Computed values

compound & system & theory & remark & electronic reaction energy ΔE_r [eV] & free energy of reaction, ΔG_r, at 200 °C and a partial pressure of 1 bar for each gas [eV] & free energy of reaction, ΔG_r, at 300 °C and a partial pressure of 1 bar for each gas [eV] & free energy of reaction, ΔG_r, at 400 °C and a partial pressure of 1 bar for each gas [eV] \\
\hline
reaction MoO2(acac)2(g) + 4/3 O3(g) → Mo(s) + 10 CO(g) + 7 H2(g) & acac: acetylacetonate & rev-vdW-DF2 & this method missed its lab check, putting depositions too far uphill & 5.79 & -6.21 & -8.30 & -10.40 \\